Computed values

1. Bi3Sr2 [Immm], using the Ba2Bi3 cell parameters: PET-OMat-S (machine-learned potential) (remark: without LO-TO splitting) highest-frequency Γ mode without LO–TO splitting 97 cm^-1